According to DD-PBE0 on HSE06 geometries, a nearest-neighbor B_Mg–V_Mg pair in MgO (charge 0, spin 1/2, about Cs symmetry, nucleus: Mg with 6 O at 2.03 to 2.14 Å, 2.14 Å from the atom with the most spin, mean of 2 alike, the lower in isotropic coupling's size of 2 such) (remark: HSE06, which gave the structure, may spread the hole too far) has a ²⁵Mg nuclear quadrupole coupling constant of -5.30 MHz and a spin density integrated over the atom's Voronoi cell of -0.004 electrons.